a Pca2_1 HfO₂ (100) slab in vacuum (6 cation layers) (polar axis along c, 1×2 supercell, clean surfaces, 2 Y substituting for Hf in the outermost cation layer, 1 O vacancy, both per 51 Å² supercell) was studied in PBEsol on r²SCAN+rVV10 geometries (remark: not checked against measurements; the doped film is only metastable), where its solution energy relative to bixbyite Y₂O₃ and monoclinic HfO₂ equals 0.089 eV per Y and its change in vacuum-level discontinuity on dopant incorporation (surface near the dopants minus remote surface) equals -1.15 eV. Within one-shot HSE06 on r²SCAN+rVV10 orbitals and geometries, an unsupported 6-cation-layer Hf₀.₅Zr₀.₅O₂ (101) slab cleaved from the tetragonal P42/nmc phase (indexed on a 3.6 × 3.6 × 5.2 Å cell, Hf and Zr in alternate planes, bare, doped with 2 Y for Hf and 1 O vacancy per 45 Å² cell, dopants in the outermost cation layer) (remark: not checked against measurements; the doped film is only metastable) is found to have a solution energy relative to bixbyite Y₂O₃ and monoclinic HfO₂ of -0.869 eV per Y.